Calculations on BeCdZn3Se5 in Imm2, no. 44 with PBEsol yield a hole mass (harmonic mean over directions) of 0.259 m_e, a shear modulus (Hill average) of 27.57 GPa, a Young's modulus (Hill average) of 72.40 GPa, a Poisson's ratio (Hill average) of 0.313 and a longitudinal speed of sound in a polycrystal of 4.364 km/s. Calculations on Au3Ag2 in Immm, no. 71 with PBEsol yield a lowest optical phonon at the zone centre (negative if imaginary) of 49.52 cm⁻¹.